Ta (Im-3m), +1% uniaxial strain along [001]
functional: PBEsol
electrical resistivity at 300 K: 12.7 μΩ cm
expt.: unstrained Ta (bcc, Im-3m): resistivity 12.4 μΩ cm (293 K)

PdIrSr2N2 (No. 47)
functional: r2SCAN
remark: doubtful
electrical resistivity at 300 K: 4.7 μΩ cm

Ni6GeAs (No. 123)
functional: PBEsol
electrical resistivity at 300 K: 28.0 μΩ cm

Pt2RhSc (No. 123), keeping the ScRhAu2 lattice
functional: r2SCAN
electrical resistivity at 300 K: 18.0 μΩ cm

Lu3SeS2 (No. 164)
functional: PBEsol
electrical resistivity at 300 K: 31.0 μΩ cm

WTiSi4 (P4/nmm)
functional: PBEsol
electrical resistivity at 300 K: 33.4 μΩ cm

AlZn3Sr2 (No. 8)
functional: PBEsol
electrical resistivity at 300 K: 41.8 μΩ cm

MgRh2CuB (P4/mmm), on the lattice of MgRh2PtB
functional: PBEsol
remark: doubtful
electrical resistivity at 300 K: 43.7 μΩ cm